With r²SCAN, we obtain for the (100) facet of iridarsenite (iridium diarsenide) a specific surface energy of 1.23 J m-2.
Calculations on tetragonal ordered CuGa0.5Al0.5Te2 [I-4] with r²SCAN yield an electronic contribution to the dielectric constant from r2SCAN of 9.99.
Calculations on monoclinic Mn2K3O8 [P21/m] with HSE06 yield a calculated direct gap E_g^dir of 1.21 eV, a crystallographic density D_x of 2.79 g/cm³ and an energy above the convex hull of competing phases of 122 meV/atom.
Calculations on Ti4SnSb [P-6m2] with r²SCAN yield a crystallographic density D_x of 6.57 g/cm³, an energy above the convex hull of competing phases of 62 meV/atom, a cohesive energy per atom of 4.49 eV/atom and a DOS(E_F) of 0.60 per eV per atom.